adsorbate-free cubic-phase TaN(100) with structural distortion, surface Ta atom (bonded to 5 N, and to C of the adsorbate; 0.5 Å below the adsorbate-free surface's top heavy atom) beside reacted CF4 (split into CF2 (on Ta) and 2 × F (on Ta)), 0.65 nm⁻² coverage by PBEsol ΔSCF on r2SCAN+rVV10 geometries (remark: its lab check passed, but had no case like this; the thin slab distorts; the surface is metastable, as it has a lower form; the slab is probably too thin, so it may be 0.4 eV off; its calibration, in a metal, may not carry over; other products may be lower) → core-level Ta 4f7/2 binding energy (from the Fermi level, calibrated to one measured line) 23.29 eV
clean (110) surface of tantalum, surface Ta atom (bonded to 10 Ta, and to O of the adsorbate; 0.1 Å above the adsorbate-free surface's top heavy atom; one of 2 alike) beside intact adsorbed MeOH, 0.81 nm⁻² coverage by r2SCAN ΔSCF on r2SCAN+rVV10 geometries (remark: at best metastable, as a reacted form is lower) → core-level Ta 4f7/2 binding energy (from the Fermi level, calibrated to one measured line) 22.08 eV, core-level Ta 4f7/2 binding-energy shift (relative to the substrate's own line) 0.52 eV, initial-state part of the Ta 4f7/2 shift (relative to the substrate's own line) 0.65 eV, final-state (screening) part of the Ta 4f7/2 shift (relative to the substrate's own line) -0.13 eV